bare Cu(111), reaction [C5HF6O2]* + HfCl4 → Cl* + [C5HF6O2]HfCl3* at a full inhibitor layer of hexafluoroacetylacetone (enol) (bound by Hhfac → C5HO2F6* + ½ H2; 2.7 per nm²), 1.48 nm² cell / rev-vdW-DF2//r²SCAN+rVV10 (remark: not checked against measurements; a higher saddle may lie on the way; the top may be a constrained point on the way into the layer) / transition-state energy (relative to the separated reactants): 0.35 eV
amorphous SiO2 with 4.1 OH per nm², reaction O-[C3H9Si]* + Hf(NO3)4 → O-Hf(NO3)3* + [C3H9Si]NO3 at a full inhibitor layer of (dimethylamino)trimethylsilane (bound by SiMe3(NMe2) + H* → SiC3H9* + C2H7N; 2.8 per nm²), less one molecule per cell,, 1.45 nm² cell / r²SCAN+rVV10 (remark: not checked against measurements; one patch of a glass that a learned potential made; the slab has a lower form) / transition-state energy (relative to the separated reactants): 0.99 eV / activation barrier (from the adsorbed state): 2.02 eV / reaction energy (from the separated reactants to the adsorbed products): -0.50 eV / reaction energy (from the separated reactants to the separated products): -0.17 eV
clean (100) surface of TiN, reaction Ru(PhEt)(Et-chd) → Ru(PhEt)* + Et-chd* (Ru(PhEt)(Et-chd) = (1-ethyl-1,4-cyclohexadiene)(ethylbenzene)ruthenium) at a full inhibitor layer of ethanol (bound by EtOH → C2H5O* + ½ H2; 6.7 per nm²), A = 1.78 nm² per cell / optB88-vdW//r²SCAN+rVV10 (remark: not checked against measurements; a surface atom is drawn up, over an unknown barrier; from a constrained structure, not a true saddle) / transition-state energy (relative to the separated reactants): 5.99 eV / shift of the transition-state energy by the inhibitor (inhibited less uninhibited surface, each at its best site): 6.01 eV
OH-terminated amorphous Al<sub>2</sub>O<sub>3</sub> (7.2 OH nm⁻²), reaction O-H* + MoCp2H2 → O-MoH2(C5H5)* + CpH (MoCp2H2 = bis(cyclopentadienyl)dihydridomolybdenum) at a full inhibitor layer of aniline (bound by aniline + OH* → C6H6N* + H2O; 4.5 per nm²), A = 1.11 nm² per cell / HSE06-D3(BJ)//r²SCAN+rVV10 (remark: not checked against measurements; from a constrained structure, not a true saddle; one patch of a glass that a learned potential made; the slab has a lower form) / transition-state energy (relative to the separated reactants): 7.13 eV / activation barrier (from the adsorbed state): 7.67 eV / shift of the transition-state energy by the inhibitor (inhibited less uninhibited surface, each at its best site): 6.48 eV
clean Ru(0001), reaction Ru(EtCp)2 → C14H17Ru* + H* (by C-H scission; Ru(EtCp)2 = bis(ethylcyclopentadienyl)ruthenium) at a full inhibitor layer of 2,2,6,6-tetramethyl-3,5-heptanedione (enol) (bound by Hthd → C11H19O2* + ½ H2; 1.9 per nm²), less one molecule per cell,, A = 1.57 nm² per cell / optB88-vdW//r²SCAN+rVV10 (remark: not checked against measurements; the inhibitors move aside, over an unknown barrier) / transition-state energy (relative to the separated reactants): -0.35 eV / activation barrier (from the adsorbed state): 0.86 eV / shift of the transition-state energy by the inhibitor (inhibited less uninhibited surface, each at its best site): 1.33 eV / reaction energy (from the separated reactants to the adsorbed products): -1.06 eV
borophosphosilicate glass (Si<sub>28</sub>B<sub>6</sub>P<sub>4</sub>O<sub>75</sub>, B:P:Si = 3:2:14), reaction B-O + HF → B-F + H-O of one molecule with one B-O bond, at a representative 1.35 Å B–O bond, attacked B coordinated by 3 O, leaving O by 1 B and 1 Si, B–O–Si angle 142° / r²SCAN+rVV10 (remark: barely checked against measurements; the glass is a bond-switching model; probably about 0.2 eV too low, to judge by coupled cluster on molecules; the highest of 2 saddles) / transition-state energy (relative to the free gas and the empty glass): 0.74 eV / activation barrier (from the molecule's lowest state beside the bond): 1.20 eV
clean W(110), reaction [C4H7O]* + Ru(tmm)(CO)3 → [C4H7O]Ru(tmm)(CO)2* + CO (Ru(tmm)(CO)3 = tricarbonyl(trimethylenemethane)ruthenium) at a full inhibitor layer of butanal (bound by butanal → C4H7O* + ½ H2; 4.0 per nm²), A = 1.48 nm² per cell / optB88-vdW//r²SCAN+rVV10 (remark: not checked against measurements; from a constrained structure, not a true saddle) / transition-state energy (relative to the separated reactants): 2.66 eV / activation barrier (from the adsorbed state): 3.20 eV
amorphous TiO2 with 4.1 OH per nm², reaction O-H* + HfCl4 → O-HfCl3* + HCl at a full inhibitor layer of (dimethylamino)trimethylsilane (bound by SiMe3(NMe2) + H* → SiC3H9* + C2H7N; 3.4 per nm²), less one molecule per cell,, 1.46 nm² cell / HSE06-D3(BJ)//r²SCAN+rVV10 (remark: not checked against measurements; one patch of a glass that a learned potential made) / transition-state energy (relative to the separated reactants): -0.96 eV / activation barrier (from the adsorbed state): 0.98 eV / shift of the transition-state energy by the inhibitor (inhibited less uninhibited surface, each at its best site): 0.71 eV / reaction energy (from the separated reactants to the adsorbed products): -1.22 eV / reaction energy (from the separated reactants to the separated products): -0.96 eV
silicon-rich hydrogenated amorphous silicon nitride (SiN:H) with 13% H (modelled as Si52N56H16), reaction Si-H + H2O → Si-OH + H2 of one molecule with one Si-H bond, lowest found in a search over such bonds / r²SCAN on r²SCAN+rVV10 geometries (remark: barely checked against measurements; the glass is a bond-switching model; probably about 0.2 eV too low, to judge by coupled cluster on molecules) / transition-state energy (relative to the free gas and the empty glass): 0.87 eV
a-Si<sub>3</sub>N<sub>4</sub> slab terminated by NH<sub>2</sub> (4.3 nm⁻²) and NH (4.3 nm⁻²), reaction MoO2Br2 → MoO2Br2* (in which the surface's Si-N bond parts) at a full inhibitor layer of acetic acid (bound by AcOH + NH2* → C2H3O2* + NH3; 4.3 per nm²), less one molecule per cell,, A = 1.16 nm² per cell / HSE06-D3(BJ)//r²SCAN+rVV10 (remark: not checked against measurements; its edge-sharing tetrahedra may be unusually reactive; one patch of a glass that a learned potential made; the slab has a lower form) / transition-state energy (relative to the separated reactants): -0.40 eV / activation barrier (from the adsorbed state): 1.09 eV / shift of the transition-state energy by the inhibitor (inhibited less uninhibited surface, each at its best site): 0.03 eV / reaction energy (from the separated reactants to the adsorbed products): -1.34 eV
amorphous ZrO2, reaction Zr-O + H2 → Zr-H + H-O of one molecule with one Zr-O bond, at one 2.07 Å bond picked for a low transition state, with the attacked Zr bonded to 6 O, and the leaving O to 3 Zr at angles of 126° and 129° to the bond / r²SCAN on r²SCAN+rVV10 geometries (remark: barely checked against measurements; a learned potential made the glass; other bonds change too; probably about 0.2 eV too low, to judge by coupled cluster on molecules; the search is unsure in glasses with a metal; the attacked bond doesn't fully break; a higher saddle may lie on the way) / transition-state energy (relative to the free gas and the empty glass): 0.99 eV / activation barrier (from the molecule's lowest state beside the bond): 0.38 eV
pristine C54-TiSi<sub>2</sub>(001), reaction MoO2Cl2 → MoO2Cl* + Cl* at a full inhibitor layer of butanethiol (bound by BuSH → C4H9S* + H*; 5.1 per nm²), less one molecule per cell,, A = 1.57 nm² per cell / r²SCAN+rVV10 (remark: not checked against measurements; from a constrained structure, not a true saddle; the slab has a lower form) / transition-state energy (relative to the separated reactants): -2.44 eV
amorphous SiCN:H with a hydrogen content of 39 at.% (simulation cell Si<sub>36</sub>N<sub>22</sub>C<sub>28</sub>H<sub>54</sub>), reaction Si-N + HCl → Si-Cl + H-N of one molecule with one Si-N bond, 3-bond average, typical sites / r²SCAN+rVV10 (remark: barely checked against measurements; the glass is a bond-switching model; probably about 0.2 eV too low, to judge by coupled cluster on molecules; many such bonds gave no path; at some sites a higher saddle may lie on the way) / transition-state energy (relative to the free gas and the empty glass): 0.62 eV
OH-terminated amorphous HfO<sub>2</sub> (6.7 OH nm⁻²), reaction [C2H5O]* + MoO2Cl2 → Cl* + [C2H5O]MoO2Cl at a full inhibitor layer of ethanol (bound by EtOH + OH* → C2H5O* + H2O; 5.9 per nm²), A = 1.19 nm² per cell / r²SCAN+rVV10 (remark: not checked against measurements; from a constrained structure, not a true saddle; one patch of a glass that a learned potential made; the constraint may raise the top) / transition-state energy (relative to the separated reactants): -0.33 eV / activation barrier (from the adsorbed state): 0.21 eV
wurtzite CoO(0001) with 5.7 bridging OH per nm² (a model of cobalt's native oxide), reaction O-H* + Hf(OiPr)4 → O-Hf(OiPr)3* + iPrOH (Hf(OiPr)4 = tetraisopropoxohafnium), 1.40 nm² cell / HSE06-D3(BJ)//r²SCAN+rVV10 (remark: r2SCAN+rVV10 missed its lab check on barriers) / transition-state energy (relative to the separated reactants): -2.31 eV
clean Mo(110), reaction MoO2Cl2 → MoO2Cl* + Cl* at a full inhibitor layer of acetylacetone (enol) (bound by Hacac → C5H7O2* + ½ H2; 3.3 per nm²), A = 1.54 nm² per cell / optB88-vdW//r²SCAN+rVV10 (remark: not checked against measurements; an unconfirmed saddle) / transition-state energy (relative to the separated reactants): 0.51 eV